Formula  Symmetry  System  Method  Remark  Result
PbLi2GeS4  I-42m, no. 121  -  r2SCAN  -  formation enthalpy -0.98 eV/atom
Ga3In5Sb8  R3m, no. 160  -  r2SCAN  without LO-TO splitting  top zone-centre optical mode 210 cm⁻¹
ZnHgBeS3  Imm2, no. 44  -0.75% (100) biaxial strain  PBEsol  -  lowest Γ-point phonon frequency excluding acoustic modes (imaginary reported as negative) 37.36 cm⁻¹
PtCs2S2  Immm, no. 71  -  HSE06  without LO-TO splitting  top zone-centre optical mode 345 cm⁻¹
ZnZr2N  R-3m, no. 166  -  PBEsol  -  incompressibility 135 GPa
SrCa2Se3  P-3m1  -  LDA  -  directionally averaged hole effective mass (harmonic mean) 0.371 m_e; Hill-averaged shear modulus GH 35.02 GPa; VRH Young's modulus 86.63 GPa; elastic modulus C11 98.36 GPa; elastic modulus C12 28.32 GPa
Rh7V  Fm-3m, no. 225  -  PBEsol  -  density of states within about 0.2 eV of the Fermi energy 0.947 states/eV per atom
AlTl2KF6  Fm-3m, no. 225  -  WC  -  formation enthalpy -2.67 eV/atom